| Compound | System | Theory | Remark | Lowest principal value of the defect elastic dipole, q = +2, Fermi energy at the valence-band maximum (expansion positive) [eV] | Intermediate principal value of the elastic dipole tensor (positive = expansive) for charge state +2, Fermi level at the VBM [eV] | Highest elastic dipole principal value for the defect with charge +2, Fermi level at the top of the valence band (expansion positive) [eV] |
|---|---|---|---|---|---|---|
| m-HfO2 | interstitial vanadium, at the lowest point of the migration energy curve | DFT (PBEsol) | a rival form or path lies close; the supercell may bias an open shell's anisotropy; not checked against measurements | -5.7 | 9.5 | 17.3 |